Simulation summary

InBAs2 (space group P-4m2) by PBEsol+D3(BJ) => density of states within about 0.2 eV of the Fermi level 0.044 states/eV per atom
Mn2PtNi5 (space group Cmmm), +1% [100] uniaxial strain by PBEsol => density of states within about 0.2 eV of the Fermi level 1.057 states/eV per atom, spin polarisation near the Fermi level 11.03 %, largest spin moment on one atom 3.171 μB, energy relative to the unstrained cell 0.594 meV/atom, uniaxial stress, positive in tension 1.756 GPa
NiRu (space group R-3m), fixed NiFe cell by LDA => density of states within about 0.2 eV of the Fermi level 1.136 states/eV per atom, mean Fermi velocity 4.089 10⁵ m/s, largest spin moment on one atom 0.000 μB
L11 NiCu, pressure: 4.5 GPa by PBEsol (remark: doubtful) => density of states within about 0.2 eV of the Fermi level 0.830 states/eV per atom
TaMoC2 (space group Pmm2) by PBE => density of states within about 0.2 eV of the Fermi level 0.618 states/eV per atom, mean Fermi velocity 3.668 10⁵ m/s
NbO2 (space group I4_1/amd), +1.5% biaxial strain parallel to (001) by PBE => density of states within about 0.2 eV of the Fermi level 0.293 states/eV per atom, energy relative to the unstrained cell 10.73 meV/atom, mean in-plane stress, positive in tension 9.009 GPa
Ta3Nb3Sn2 (space group R32), fixed Ta3Nb3Ge2 cell by PBE => density of states within about 0.2 eV of the Fermi level 1.267 states/eV per atom
TaWN2 (space group P4/mmm) by r2SCAN => density of states within about 0.2 eV of the Fermi level 0.510 states/eV per atom